Sr8GaAl2 (C2/m, No. 12) was studied in r2SCAN, where its bulk modulus equals 20 GPa.

Within r2SCAN, V12MoSi3 (Pmmm, No. 47) is found to have a shear modulus of 89.4 GPa, a Young's modulus of 234 GPa, a Poisson ratio of 0.31, a density of 6.29 g/cm³, a hydrostatic bulk modulus of 206 GPa and a universal anisotropy index of 0.02.

ThOTe (P4/nmm, No. 129) was studied in r2SCAN, where its hole mass (in the ab plane) equals 0.33 m_e and its hole mass (along c) equals 1.2 m_e.

LaMnSi2 (Cmcm, No. 63) was studied in r2SCAN, where its nearest neighbours (Si–Si) equals 2.39 Å, its nearest neighbours (Mn–Si) equals 2.50 Å and its nearest neighbours (La–Si) equals 3.17 Å.

Au3Sn2Ge (Cmc21, No. 36) was studied in r2SCAN, where its width of hyperbolic range equals 0.00 eV and its mean interband ε2 from 800 to 2500 nm equals 51.

Within r2SCAN, Ba4GeBi (C2/c, No. 15) is found to have a mean Bader basin volume (Ba) of 40.4 Å³, a mean Bader basin volume (Ge) of 45.1 Å³ and a mean Bader basin volume (Bi) of 66.5 Å³.

Within r2SCAN, Ti10Ge3As3 (P-62m) is found to have a resistivity times mean free path along worst axis of 37.6 ×10⁻¹⁶ Ω m².

Cu5Sc5O13 (P1) was studied in r2SCAN, where its bulk over shear modulus equals 2.40, its longitudinal sound speed equals 7.06 km/s, its transverse sound speed equals 3.66 km/s, its mean sound speed equals 4.09 km/s, its Debye temperature equals 539 K and its minimum lattice thermal conductivity equals 1.6 W/(m K).

Within r2SCAN, ZnAlSn (P4/nmm, No. 129) is found to have a states at the Fermi level of 0.39 per eV per atom.

Mn5(AsO4)3Cl (P63/m, No. 176) was studied in r²SCAN+U, where its formation energy equals -1.81 eV per atom.

Within r²SCAN+rVV10, ordered GeTe0.75Se0.25 (P2/c, No. 13) is found to have a density of 6.04 g/cm³.

Within r2SCAN, Zr2TiAuN (P4/mmm, No. 123) is found to have a formation energy of -1.11 eV per atom.

Within r2SCAN, Y3ScGa12 (P4/mmm) is found to have a unscreened plasma energy of free electrons of 6.53 eV, a least unscreened plasma energy over polarisations of 6.39 eV, a lowest plasmon of 14.30 eV, a plasmonic quality −ε1/ε2 at 633 nm of 0.35, a sunlight absorbed by an opaque piece of 29 % and a daylight through a 10 nm film of 12 %.

Within HSE06, NH4Fe3(SO4)2(OH)6 (C2, No. 5) is found to have a sizes of the largest moments within atomic spheres (Fe) of 4.07 μB.

Within r2SCAN, TbFeSi (P4/nmm, No. 129) is found to have a reflectance (450 nm) of 43 %, a reflectance (550 nm) of 44 %, a reflectance (633 nm) of 48 % and a reflectance (650 nm) of 49 %.

YbZnGaAl2 (I4mm) was studied in r2SCAN, where its plasma frequency equals 3.88 eV, its rms Fermi velocity equals 5.60 ×10⁵ m/s, its resistivity times mean free path equals 19.9 ×10⁻¹⁶ Ω m², its lowest plasma frequency equals 2.42 eV, its highest plasma frequency equals 4.44 eV and its resistivity times mean free path along best axis equals 15.7 ×10⁻¹⁶ Ω m².